DFT results

Within RPBE ΔSCF on r²SCAN+rVV10 geometries, a C atom (bonded to 2 F and C, and to Mo of the surface) of intact adsorbed hexafluorobutadiene on bare (110)-oriented molybdenum surface (adsorbed at an areal density of 0.89/nm²) (remark: not checked against measurements; at best metastable, as a reacted form is lower) is found to have a core-level C 1s binding-energy shift (relative to C bonded to 2 F and C in gaseous C4F6, after adding the adsorbate-free surface's work function) of -3.82 eV.
The reaction PH2(tBu) → PH(tBu)* + H* (PH2(tBu) = (tert-butyl)phosphine) on non-crystalline Al2O3 with 7.2 surface OH groups per square nanometer (in-plane cell area 1.11 nm²) was studied in r²SCAN+rVV10 (remark: one patch of a glass that a learned potential made; the slab has a lower form), where its length of the new P-O bond in the product equals 1.76 Å and its length of the new H-Al bond in the product equals 1.58 Å.
rutile TiO2 with 1 substitutional Mg_Ti and 1 interstitial Mg in 8 formula units (lowest-energy configuration found, relaxed to zero stress, space group P1, ideal rutile axes with a ≤ b, single domain at 0 K and constant strain) was studied in DFT-LDA (remark: the same calculation in r2SCAN+rVV10 missed its lab check; undoped rutile TiO2 comes out much too soft), where its lowest principal static permittivity equals 12.8, its middle principal static permittivity equals 40.6 and its highest principal static permittivity equals 52.1.
Within r²SCAN, an O atom (bonded to 4 In at 2.12 to 2.31 Å) in In2O3 (amorphous) (quenched sample no. 1, free of defects) (remark: such values missed their lab check; a learned potential made the glass) is found to have a quadrupole coupling C_Q of ¹⁷O of 3.47 MHz and a field-gradient asymmetry η of 0.27.
CH2CH(a) → C2H2(a) + H(a) on the Al-terminated (100) face of RuAl was studied in harmonic transition-state theory on optB88-vdW//rev-vdW-DF2 (remark: the same calculation in rev-vdW-DF2 missed its lab check on barriers), where its log10 of the forward rate constant in s⁻¹ (200 °C) equals 1.9, its log10 of the forward rate constant in s⁻¹ (300 °C) equals 3.6, its log10 of the forward rate constant in s⁻¹ (400 °C) equals 4.8 and its log10 of the backward rate constant in s⁻¹ (300 °C, per site at unit coverages) equals 6.1.
PH on the mixed aluminum/rhodium-terminated RhAl (110) surface was studied in rev-vdW-DF2 (remark: this method missed its lab check), where its formation energy (against PH3(g) and H2(g)) equals -1.18 eV.
Within ωB97X-D3(BJ), the gas-phase abstraction NbH3Cp2 + H → NbH2Cp2 + H2 is found to have a Nb-H distance (reacting bond in the first reactant) of 1.74 Å, a Nb-H Mayer bond order (reacting bond in the first reactant) of 0.85 and a Hirshfeld charge on the Nb in the first reactant of 0.41 e.
Within r²SCAN-D4/SMD//B3LYP-D4, the aqueous cleavage of the Si-N bond of Si(NH2)2(OH)-NHSiH3 (a cluster model of silicon nitride) by F⁻ with NH4⁺ (3 further explicit waters, etchant at 1 mol/L, its parts already together, associative path) (remark: this method missed its lab check; in ωB97M-V/SMD it lies below a neighboring minimum, so is no barrier from that side) is found to have a Gibbs energy of the second transition state relative to the separated reactants (H transfer, 25 °C) of 13.2 kJ/mol and a Gibbs energy of the third transition state relative to the separated reactants (H transfer, 25 °C) of -14.6 kJ/mol.
Zr2CS MAX phase in P6_3/mmc (at the r2SCAN equilibrium geometry) was studied in r²SCAN+SOC + Boltzmann transport with a constant mean free path (remark: the same calculation in r2SCAN missed its lab check; so anisotropic that a polycrystal's value can lie far from the mean), where its ordinary weak-field Hall coefficient at 295 K (negative if electron-like) (field along a) equals -25.5 ×10⁻¹⁰ m³/C, its ordinary weak-field Hall coefficient at 295 K (negative if electron-like) (field along c) equals -8.51 ×10⁻¹⁰ m³/C and its ordinary weak-field Hall coefficient at 295 K (negative if electron-like) (averaged over directions) equals -19.8 ×10⁻¹⁰ m³/C.
Within transition-state theory on HSE06-D3(BJ)//r²SCAN+rVV10, the reaction O-H* + Ru(chd)(CO)3 → O-Ru(CO)3(chd·H)* (Ru(chd)(CO)3 = tricarbonyl(1,3-cyclohexadiene)ruthenium) on methylated amorphous SiO2 (a model of SiOCH), with 2.8 Si-CH3 and 1.4 OH per nm² (1.45 nm² cell, gas at 10 Pa) (remark: r2SCAN+rVV10 missed its lab check on sticking probabilities; one patch of a glass that a learned potential made; the slab may have a lower form) is found to have a Arrhenius activation energy of the reaction from the adsorbed state (250 °C) of 1.28 eV, a log10 of the rate constant of the reaction from the adsorbed state in s⁻¹ (250 °C) of -0.6, a log10 of the reverse rate constant in s⁻¹ (250 °C) of 4.3 and a log10 of the forward rate per site in s⁻¹, ignoring the reverse reaction (250 °C) of -8.7.
N occupying the oxygen site in a-InGaZnO4 (O site originally coordinated by Ga (1.82 Å), Zn (2.01 Å) and In (2.11 Å)) was studied in HSE (remark: a learned potential made the glass; not checked against measurements, and a related check on crystals missed; one site in one model), where its transition level above valence band (+1/-1) equals 1.39 eV.
the Al adatom on Ru2Al3(110) (Os2Al3 prototype, Al/Ru termination) (ideal bulk termination) was studied in PBEsol + transition-state theory with r²SCAN vibrations (remark: the same calculation in r2SCAN missed its lab check on pure metals' adatoms; this ideal face wouldn't be stable in equilibrium; uses lower magnetic states in which it wasn't relaxed), where its log10 of the defect's own diffusion coefficient in cm²/s at 300 °C (along [-110]) equals -11.6.